Crystal, Symmetry, System, Functional, Remark, Result
"amorphous mixed oxide of indium, gallium and zinc in the atomic proportions 1:2:1", -, "O atom (of a hydroxyl; neighbours Ga at 2.07 Å (which has 5 O), In at 2.23 Å (6 O), In at 2.25 Å (5 O); H at 0.978 Å; 0.98 Å from the defect) at interstitial H (charge +1; as a hydroxyl; nearest metals Ga at 2.5 Å, In at 2.7 Å, Zn at 2.7 Å, In at 2.9 Å and Ga at 2.9 Å)", r2SCAN ΔSCF, "a learned potential made the glass; without the cell's charged background, about 0.2 eV higher per unit of positive charge", core-level O 1s binding-energy shift (relative to its element's mean in the defect-free film) 1.27 eV
amorphous In-Ga-Zn oxide (In:Ga:Zn = 3:2:1), -, O atom (of those within 4 Å) whose 1s level changes most at an O vacancy (charge +2), HSE06 ΔSCF on r2SCAN geometries, "not checked against measurements; a learned potential made the glass; without the cell's charged background, about 0.2 eV higher per unit of positive charge; some sites include a lasting rearrangement of the glass", "core-level O 1s binding-energy shift (relative to its element's mean in the defect-free film, mean over 8 sites) 0.06 eV; core-level O 1s binding-energy shift (relative to its element's mean in the defect-free film, lowest of 8 sites) -0.69 eV; core-level O 1s binding-energy shift (relative to its element's mean in the defect-free film, highest of 8 sites) 0.84 eV"
"amorphous mixed oxide of indium, gallium and zinc in the atomic proportions 2:1:1", -, "O atom (neighbours In at 2.05 Å (which has 4 O), Ga at 2.07 Å (5 O), In at 2.14 Å (5 O), In at 2.40 Å (6 O); 3.67 Å from the defect) at an O vacancy holding two H (charge 0; as two H on metals; the missing O was bonded to 4 In; nearest metals In at 1.9 Å, In at 2.4 Å, In at 2.6 Å, In at 3.5 Å and In at 3.6 Å)", r2SCAN ΔSCF, not checked against measurements; a learned potential made the glass; includes a lasting rearrangement of the glass, core-level O 1s binding-energy shift (relative to its element's mean in the defect-free film) 0.63 eV
"amorphous mixed oxide of indium, gallium and zinc in the atomic proportions 10:1:1", -, O atom (of those within 4 Å) whose 1s level changes most at an O vacancy (charge +2), r2SCAN ΔSCF, "not checked against measurements; a learned potential made the glass; without the cell's charged background, about 0.2 eV higher per unit of positive charge; some sites aren't minima in HSE06; some sites include a lasting rearrangement of the glass", "core-level O 1s binding-energy shift (relative to its element's mean in the defect-free film, mean over 16 sites) 0.42 eV; core-level O 1s binding-energy shift (relative to its element's mean in the defect-free film, lowest of 16 sites) -0.28 eV; core-level O 1s binding-energy shift (relative to its element's mean in the defect-free film, highest of 16 sites) 1.12 eV; core-level O 1s binding-energy shift (relative to its element's mean in the defect-free film, mean over the 3 sites where it's bonded to 3 In and 1 Zn) 0.43 eV; core-level O 1s binding-energy shift (relative to its element's mean in the defect-free film, mean over the 6 sites where it's bonded to 4 In) 0.29 eV"
"amorphous mixed oxide of indium, gallium and zinc in the atomic proportions 4:2:3", -, "O atom (neighbours Ga at 1.84 Å (which has 3 O), Zn at 1.90 Å (4 O), In at 2.14 Å (5 O); 2.23 Å from the defect) at an O vacancy holding two H (charge 0; as two H on metals; the missing O was bonded to 2 In and 2 Ga; nearest metals Ga at 1.7 Å, Ga at 2.2 Å, In at 2.4 Å, In at 2.4 Å and Zn at 3.6 Å)", LAK ΔSCF on r2SCAN geometries, not checked against measurements; a learned potential made the glass, core-level O 1s binding-energy shift (relative to its element's mean in the defect-free film) 0.06 eV
amorphous Hf0.5Zr0.5O2/amorphous SiO2 heterostructure, -, O atom (bonded to 2 Si at 1.63 Å with an angle of 130°; 5.9 Å into the amorphous SiO2 from the interface) in a stack, PBEsol ΔSCF on HSE06 geometries, atoms' shifts narrowly missed their lab check; one small model of the interface; includes this model's interface dipole, core-level O 1s binding-energy shift (relative to the mean line inside the amorphous Hf0.5Zr0.5O2) 1.95 eV; initial-state part of the O 1s shift (relative to the mean line inside the amorphous Hf0.5Zr0.5O2) 0.22 eV; final-state (screening) part of the O 1s shift (relative to the mean line inside the amorphous Hf0.5Zr0.5O2) 1.73 eV
β-Ga2O3, "C2/m, #12", "W substitutional on Ga (W_{Ga}), charge +3, on the Ga site with 6 O at 1.94 to 2.07 Å, atom: O with 1 W at 1.86 Å and 2 Ga at 1.94 to 2.19 Å, 1.9 Å from the defect", PBEsol ΔSCF on r2SCAN geometries, such values missed their lab check, core-level O 1s binding-energy shift (relative to the same site in the perfect crystal) 2.07 eV; core-level O 1s binding-energy shift (relative to the mean over O's sites in the perfect crystal) 1.85 eV
anatase TiO2, -, "Sc substitutional on Ti (Sc_{Ti}), charge -1, atom: O with 2 Ti at 1.90 to 1.91 Å and 1 Sc at 2.12 Å, 2.1 Å from the defect", r2SCAN ΔSCF, such values missed their lab check, core-level O 1s binding-energy shift (relative to the perfect crystal) -0.26 eV; initial-state part of the O 1s shift (relative to the perfect crystal) -0.31 eV; final-state (screening) part of the O 1s shift (relative to the perfect crystal) 0.05 eV
InGaZnO4, "P2/m, #10", "vacancy–W complex (V_{Zn}–W_{In}), Ga and Zn ordered in rows, charge +1, on the In site with 6 O at 2.17 to 2.23 Å, atom: O with 2 Ga at 1.83 to 1.84 Å and 1 Zn at 2.15 Å, 2.1 Å from the defect", r2SCAN ΔSCF, such values missed their lab check, core-level O 1s binding-energy shift (relative to the same site in the perfect crystal) -0.69 eV; core-level O 1s binding-energy shift (relative to the mean over O's sites in the perfect crystal) -0.43 eV; initial-state part of the O 1s shift (relative to the same site in the perfect crystal) -0.73 eV; final-state (screening) part of the O 1s shift (relative to the same site in the perfect crystal) 0.04 eV
TiN(001)/HfO2(010)/TiN(001) heterostructure with HfO2 in the monoclinic phase, -, O atom (bonded to 3 Hf at 1.99 to 2.15 Å; 2.6 Å from the defect's centre; 4.1 Å into the monoclinic HfO2(010) from the electrode's outer plane) at interstitial N (2.1 Å into the monoclinic HfO2(010) from the electrode's outer plane) in a stack, r2SCAN ΔSCF, "atoms' shifts narrowly missed their lab check; one small model of the interface; the stack has a lower, rebuilt form; includes a wider rearrangement of the stack; atoms move off their sites", core-level O 1s binding-energy shift (relative to the same atom without the defect) -0.99 eV
Al2O3 layer on the (001) surface of silicon, -, O atom (bonded to 3 Al at 1.75 to 2.10 Å; 6.9 Å into the amorphous Al2O3 from the interface) in a stack, PBEsol ΔSCF on HSE06 geometries, atoms' shifts narrowly missed their lab check; one small model of the interface, core-level O 1s binding-energy shift (relative to the mean line inside the amorphous Al2O3) -0.57 eV; initial-state part of the O 1s shift (relative to the mean line inside the amorphous Al2O3) -0.31 eV; final-state (screening) part of the O 1s shift (relative to the mean line inside the amorphous Al2O3) -0.26 eV
amorphous In-Ga-Zn oxide (In:Ga:Zn = 1:1:2), -, "O atom (of a hydroxyl; neighbours Zn at 2.03 Å (which has 4 O), Zn at 2.11 Å (5 O), In at 2.18 Å (6 O); H at 0.983 Å; 0.98 Å from the defect) at interstitial H (charge +1; as a hydroxyl; nearest metals In at 2.5 Å, Zn at 2.5 Å, Zn at 2.5 Å, Ga at 2.9 Å and In at 3.2 Å)", r2SCAN ΔSCF, "a learned potential made the glass; without the cell's charged background, about 0.2 eV higher per unit of positive charge", core-level O 1s binding-energy shift (relative to its element's mean in the defect-free film) 1.87 eV
alpha-quartz SiO2, -, "O–Hf complex (O_{i}–Hf_{Si}), charge 0, atom: O with 1 O at 1.54 Å, 1 Si at 1.69 Å and 1 Hf at 2.14 Å, bonded to the defect's own O", PBEsol ΔSCF on r2SCAN geometries, "such values missed their lab check; less sure, as charge may have moved towards the hole", core-level O 1s binding-energy shift (relative to the perfect crystal) 1.39 eV
Al-doped HfO2/SiO2 on Si(001), -, O atom (bonded to 3 Hf at 2.01 to 2.16 Å; 4.6 Å into the amorphous HfO2 from the SiO2/HfO2 interface nearest the channel's upper face) in a stack, r2SCAN ΔSCF on HSE06 geometries, atoms' shifts narrowly missed their lab check; one small model of the interface; a final state kept from drawing electrons into an empty level; includes this model's interface dipole, core-level O 1s binding-energy shift (relative to the mean line inside the amorphous SiO2 on the channel's upper face) -1.04 eV
"amorphous mixed oxide of indium, gallium and zinc in the atomic proportions 4:1:1", -, "O atom (neighbours Ga at 1.97 Å (which has 5 O), Zn at 2.12 Å (5 O), In at 2.19 Å (5 O), In at 2.23 Å (6 O)), defect-free, quenched sample 4", r2SCAN ΔSCF, not checked against measurements; a learned potential made the glass, core-level O 1s binding-energy shift (relative to its element's mean in the defect-free film) 0.13 eV
amorphous indium zinc oxide with an atomic In:Zn ratio of 1:3, -, "O atom (neighbours Zn at 1.88 Å (which has 3 O), Zn at 2.06 Å (4 O), Zn at 2.06 Å (4 O), In at 2.19 Å (6 O)), defect-free, quenched sample 4", LAK ΔSCF on r2SCAN geometries, not checked against measurements; a learned potential made the glass, core-level O 1s binding-energy shift (relative to its element's mean in the defect-free film) 0.16 eV
amorphous gallium zinc oxide with an atomic Ga:Zn ratio of 1:5, -, "O atom (of a hydroxyl; neighbours Ga at 1.89 Å (which has 4 O), Zn at 1.96 Å (4 O); H at 0.988 Å; 0.99 Å from the defect) at interstitial H (charge +1; as a hydroxyl; nearest metals Ga at 2.3 Å, Zn at 2.6 Å, Ga at 2.7 Å, Zn at 2.9 Å and Zn at 3.1 Å)", LAK ΔSCF on r2SCAN geometries, "a learned potential made the glass; without the cell's charged background, about 0.2 eV higher per unit of positive charge", core-level O 1s binding-energy shift (relative to its element's mean in the defect-free film) 1.20 eV
amorphous Al2O3/amorphous SiO2 heterostructure, -, O atom (bonded to 1 Si at 1.60 Å and 1 Al at 1.71 Å with an angle of 119°; 3.6 Å from the defect's centre; 1.1 Å into the amorphous SiO2 from the interface) at interstitial H (charge -1; 1.5 Å into the amorphous Al2O3 from the interface) in a stack, r2SCAN ΔSCF on HSE06 geometries, atoms' shifts narrowly missed their lab check; one small model of the interface, core-level O 1s binding-energy shift (relative to the same atom without the defect) -0.61 eV
amorphous In-Ga-Zn oxide (In:Ga:Zn = 3:1:1), -, "O atom (neighbours Ga at 1.95 Å (which has 5 O), In at 2.12 Å (6 O), In at 2.18 Å (6 O), In at 2.18 Å (6 O)), defect-free, quenched sample 3", LAK ΔSCF on r2SCAN geometries, not checked against measurements; a learned potential made the glass, core-level O 1s binding-energy shift (relative to its element's mean in the defect-free film) -0.07 eV
amorphous ZrO2/amorphous Al2O3 heterostructure, -, O atom (bonded to 3 Al at 1.77 to 1.85 Å; 2.4 Å from the defect's centre; 3.7 Å into the amorphous Al2O3 from the interface) at an O vacancy (charge 0; 3.1 Å into the amorphous Al2O3 from the interface) in a stack, PBEsol ΔSCF on HSE06 geometries, atoms' shifts narrowly missed their lab check; one small model of the interface; includes a wider rearrangement of the stack; includes this model's interface dipole, core-level O 1s binding-energy shift (relative to the mean line inside the amorphous ZrO2 without the defect) 1.01 eV; initial-state part of the O 1s shift (relative to the mean line inside the amorphous ZrO2 without the defect) -0.17 eV; final-state (screening) part of the O 1s shift (relative to the mean line inside the amorphous ZrO2 without the defect) 1.18 eV
4H-SiC, -, "O–H complex (O_{i}–H_{i}), 4H polytype, charge -1, atom: O with 1 C at 1.41 Å and 1 Si at 1.63 Å, part of the defect", HSE06 ΔSCF on r2SCAN geometries, such values missed their lab check, core-level O 1s binding-energy shift (relative to O on C's site at charge +2) -3.19 eV
"amorphous mixed oxide of indium, gallium and zinc in the atomic proportions 5:1:3", -, "O atom (neighbours Zn at 1.92 Å (which has 5 O), Zn at 2.04 Å (4 O), In at 2.17 Å (5 O), In at 2.18 Å (6 O); 2.52 Å from the defect) at interstitial H (charge -1; as H on metal; nearest metals In at 1.9 Å, In at 2.1 Å, Ga at 2.2 Å, Zn at 3.0 Å and Zn at 3.1 Å)", r2SCAN ΔSCF, "not checked against measurements; a learned potential made the glass; usually not the lowest form at this charge; without the cell's charged background, about 0.2 eV higher per unit of positive charge", core-level O 1s binding-energy shift (relative to its element's mean in the defect-free film) -0.09 eV
monoclinic HfO2, "P21/c, #14", "F–Sn complex (F_{i}–Sn_{Hf}), charge -3, atom: O with 3 Hf at 1.99 to 2.89 Å, 1 Sn at 2.32 Å, 1 F at 2.39 Å and 1 O at 2.40 Å, 2.3 Å from the defect", PBEsol ΔSCF on r2SCAN geometries, such values missed their lab check, core-level O 1s binding-energy shift (relative to the same site in the perfect crystal) -1.37 eV; core-level O 1s binding-energy shift (relative to the mean over O's sites in the perfect crystal) -1.61 eV
ZnO, -, "Si substitutional on Zn (Si_{Zn}), charge +2, atom: O with 1 Si at 1.66 Å and 3 Zn at 2.14 to 2.15 Å, 1.7 Å from the defect", PBEsol ΔSCF on r2SCAN geometries, such values missed their lab check, core-level O 1s binding-energy shift (relative to the perfect crystal) 1.91 eV
amorphous Al2O3/amorphous InGaZn4O7 heterostructure, -, "O atom (bonded to 1 Sn at 1.97 Å, 1 In at 2.15 Å and 2 Zn at 2.15 to 2.25 Å; bonded to the added Sn; 3.6 Å into the amorphous InGaZn4O7 from the interface) at Sn on Zn's site with added H (charge +3; 3.3 Å into the amorphous InGaZn4O7 from the interface) in a stack", PBEsol ΔSCF on HSE06 geometries, atoms' shifts narrowly missed their lab check; one small model of the interface, core-level O 1s binding-energy shift (relative to the mean line inside the amorphous InGaZn4O7 without the defect) 1.17 eV; initial-state part of the O 1s shift (relative to the mean line inside the amorphous InGaZn4O7 without the defect) 1.13 eV; final-state (screening) part of the O 1s shift (relative to the mean line inside the amorphous InGaZn4O7 without the defect) 0.04 eV
amorphous gallium zinc oxide with an atomic Ga:Zn ratio of 5:1, -, "O atom (neighbours Ga at 1.84 Å (which has 4 O), Ga at 1.91 Å (3 O), Ga at 1.96 Å (5 O); 3.35 Å from the defect) at an O vacancy holding one H (charge -1; as H on metal; the missing O was bonded to 3 Ga; nearest metals Ga at 1.6 Å, Ga at 1.8 Å, Ga at 2.1 Å, Ga at 3.4 Å and Ga at 3.4 Å)", LAK ΔSCF on r2SCAN geometries, "not checked against measurements; a learned potential made the glass; metals trap two of the electrons, and in HSE06 such forms are almost never as stable as charge +1; without the cell's charged background, about 0.2 eV higher per unit of positive charge", core-level O 1s binding-energy shift (relative to its element's mean in the defect-free film) -0.22 eV
amorphous SiO2 between TiN(001) electrodes with 1.7 more O per nm², -, O atom (bonded to 2 Si at 1.62 to 1.71 Å with an angle of 96°; 2.6 Å from the defect's centre; 3.8 Å into the amorphous SiO2 from the electrode's outer plane) at interstitial O (2.0 Å into the amorphous SiO2 from the electrode's outer plane) in a stack, PBEsol ΔSCF on r2SCAN geometries, atoms' shifts narrowly missed their lab check; one small model of the interface, core-level O 1s binding-energy shift (relative to the same atom without the defect) -1.22 eV; initial-state part of the O 1s shift (relative to the same atom without the defect) -1.30 eV; final-state (screening) part of the O 1s shift (relative to the same atom without the defect) 0.08 eV
"amorphous mixed oxide of indium, gallium and zinc in the atomic proportions 2:2:1", -, "O atom (neighbours Ga at 1.83 Å (which has 4 O), In at 2.24 Å (6 O), In at 2.24 Å (6 O)), defect-free, quenched sample 2", HSE06 ΔSCF on r2SCAN geometries, not checked against measurements; a learned potential made the glass, core-level O 1s binding-energy shift (relative to its element's mean in the defect-free film) 0.02 eV
amorphous Al2O3/amorphous InGaZnO4 heterostructure, -, "O atom (bonded to 1 H at 0.99 Å, 1 Zn at 2.04 Å and 2 In at 2.22 to 2.30 Å; bonded to the added H; 2.9 Å into the amorphous InGaZnO4 from the interface) at an O vacancy with added NH (charge +2; 1.4 Å into the amorphous InGaZnO4 from the interface) in a stack", HSE06 ΔSCF, atoms' shifts narrowly missed their lab check; one small model of the interface; includes a wider rearrangement of the stack; the passivant doesn't stay bonded at the defect, core-level O 1s binding-energy shift (relative to the mean line inside the amorphous InGaZnO4 without the defect) 1.51 eV
clean (100)-oriented TiN surface, -, "O atom (bonded to C, and to Ti of the surface) of intact adsorbed EtCOOH, coverage 0.86 per nm²", r2SCAN ΔSCF on r2SCAN+rVV10 geometries, "not checked against measurements; at best metastable, as a reacted form is lower", "core-level O 1s binding-energy shift (relative to O bonded to C in gaseous EtCOOH, after adding the adsorbate-free surface's work function) -2.60 eV; initial-state part of the O 1s shift (relative to O bonded to C in gaseous EtCOOH, after adding the adsorbate-free surface's work function) 0.63 eV; final-state (screening) part of the O 1s shift (relative to O bonded to C in gaseous EtCOOH, after adding the adsorbate-free surface's work function) -3.23 eV"
wurtzite GaN, P63mc, "B on Ga's site next to O on N's site, charge +1, atom: O with 3 Ga at 1.92 to 1.93 Å, part of the defect", r2SCAN ΔSCF, such values missed their lab check, core-level O 1s binding-energy shift (relative to O on N's site at charge +1) -0.86 eV; initial-state part of the O 1s shift (relative to O on N's site at charge +1) -1.04 eV; final-state (screening) part of the O 1s shift (relative to O on N's site at charge +1) 0.18 eV
Al2O3 on Si(001) with an interfacial SiO2 layer, -, O atom (bonded to 2 Si at 1.59 to 1.62 Å with an angle of 128°; 2.4 Å into the amorphous SiO2 from the Si/SiO2 interface at the channel's upper face) in a stack, HSE06 ΔSCF, atoms' shifts narrowly missed their lab check; one small model of the interface, core-level O 1s binding-energy shift (relative to the mean line inside the amorphous SiO2 on the channel's upper face) -0.20 eV